## MgBeH4 in I41/amd, #141
r2SCAN+rVV10 results
cell volume per atom: 8.1 Å³ per atom

## PtGeS in Pca21, #29
HSE06 results
cell volume per atom: 16.9 Å³ per atom

## GaMo4O6 in P4/mbm, #127
r2SCAN, from the optical spectrum results
plasma frequency of the conduction electrons: 3.09 eV

## MgCuP in F-43m, #216
r²SCAN results
incompressibility: 87 GPa